Calculated properties

1. Ca3Cu3Ga (space group C2/m): r2SCAN meta-GGA states at the Fermi level per eV per atom of its element (Ca 3d) 0.50, states at the Fermi level per eV per atom of its element (Cu 3d) 0.087, states at the Fermi level per eV per atom of its element (Ga 4s) 0.044, states at the Fermi level per eV per atom of its element (Ga 4p) 0.97
2. Ca2PtZn (space group Amm2): r2SCAN meta-GGA states at the Fermi level per eV per atom of its element (Ca 3d) 0.44, states at the Fermi level per eV per atom of its element (Pt 5d) 0.13, states at the Fermi level per eV per atom of its element (Zn 3d) 0.007
3. ordered Ba0.5Sr3.5CoFe3O12 (space group Amm2): r2SCAN+U states at the Fermi level per eV per atom of its element (Ba 5d) 0.004, states at the Fermi level per eV per atom of its element (Sr 4d) 0.004, states at the Fermi level per eV per atom of its element (Co 3d) 0.12, states at the Fermi level per eV per atom of its element (Fe 3d) 0.083, states at the Fermi level per eV per atom of its element (O 2p) 0.19
4. Zr4AuZnC2 (space group P-6m2): r2SCAN meta-GGA states at the Fermi level per eV per atom of its element (Zr 4d) 0.80, states at the Fermi level per eV per atom of its element (Au 5d) 0.084, states at the Fermi level per eV per atom of its element (Zn 3d) 0.011, states at the Fermi level per eV per atom of its element (C 2p) 0.14
5. La2Co4InGe3 (space group P-4m2): r2SCAN meta-GGA states at the Fermi level per eV per atom of its element (La 5d) 0.65, states at the Fermi level per eV per atom of its element (La 4f) 0.093, states at the Fermi level per eV per atom of its element (Co 3d) 0.55, states at the Fermi level per eV per atom of its element (In 5s) 0.056, states at the Fermi level per eV per atom of its element (In 5p) 0.26, states at the Fermi level per eV per atom of its element (Ge 4s) 0.038
6. MnAmSe3 (space group Cmcm): r2SCAN meta-GGA states at the Fermi level per eV per atom of its element (Mn 3d) 0.20, states at the Fermi level per eV per atom of its element (Am 6d) 0.20, states at the Fermi level per eV per atom of its element (Am 5f) 1.98, states at the Fermi level per eV per atom of its element (Se 4p) 0.39
7. Ba8RhPd3 (space group C222): r2SCAN meta-GGA states at the Fermi level per eV per atom of its element (Ba 5d) 0.60, states at the Fermi level per eV per atom of its element (Rh 4d) 0.090, states at the Fermi level per eV per atom of its element (Pd 4d) 0.029
8. ordered Y2PSe0.5S0.5 (space group P2/m): r2SCAN meta-GGA states at the Fermi level per eV per atom of its element (Y 4d) 0.55, states at the Fermi level per eV per atom of its element (P 3p) 0.071, states at the Fermi level per eV per atom of its element (Se 4p) 0.080, states at the Fermi level per eV per atom of its element (S 3p) 0.071
9. Ni8Au (space group I4/mmm): r2SCAN meta-GGA states at the Fermi level per eV per atom of its element (Ni 3d) 1.30, states at the Fermi level per eV per atom of its element (Au 5d) 0.22
10. Ca2RhGa3 (space group R-3m): r2SCAN meta-GGA states at the Fermi level per eV per atom of its element (Ca 3d) 0.28, states at the Fermi level per eV per atom of its element (Rh 4d) 0.51, states at the Fermi level per eV per atom of its element (Ga 4s) 0.039, states at the Fermi level per eV per atom of its element (Ga 4p) 0.35
11. La3Ir2In3 (space group P-62m): r2SCAN meta-GGA states at the Fermi level per eV per atom of its element (La 5d) 0.61, states at the Fermi level per eV per atom of its element (La 4f) 0.11, states at the Fermi level per eV per atom of its element (Ir 5d) 0.44, states at the Fermi level per eV per atom of its element (In 5s) 0.051, states at the Fermi level per eV per atom of its element (In 5p) 0.70
12. MgAg2Zn3 (space group C2/m): r2SCAN meta-GGA states at the Fermi level per eV per atom of its element (Ag 4d) 0.027, states at the Fermi level per eV per atom of its element (Zn 3d) 0.004
13. Hf4CN3 (space group Pm-3m): r2SCAN meta-GGA states at the Fermi level per eV per atom of its element (Hf 5d) 0.40, states at the Fermi level per eV per atom of its element (C 2p) 0.12, states at the Fermi level per eV per atom of its element (N 2p) 0.091
14. LiNd2Si2 (space group P4/mbm): r2SCAN meta-GGA states at the Fermi level per eV per atom of its element (Nd 5d) 0.78, states at the Fermi level per eV per atom of its element (Si 3p) 0.23
15. RbFe2Cl8 (space group C2/m): r2SCAN+U+rVV10 states at the Fermi level per eV per atom of its element (Fe 3d) 0.036, states at the Fermi level per eV per atom of its element (Cl 3p) 0.14
16. TiAgZn4 (space group P6/mmm): r2SCAN meta-GGA states at the Fermi level per eV per atom of its element (Ti 3d) 1.79, states at the Fermi level per eV per atom of its element (Ag 4d) 0.079, states at the Fermi level per eV per atom of its element (Zn 3d) 0.010